- α-cristobalite SiO2(101) with 4.9 single silanols per nm², band of the umbrella of CH3 bonded to N (6 modes per cell) at the reacting site after the step Zn-O-H* + Hf(NMe2)4 → Zn-O-Hf(NMe2)3* + HNMe2 (earlier: ZnMe2 binds at O-H and loses Me as CH4, then H2O replaces the grafted group's Me with OH, releasing CH4), 1.6 nm² cell: DFT-PBEsol (remark: not checked against measurements; the product may have lower forms) per-cell infrared absorption intensity for light polarized normal to the surface 1.9 km/mol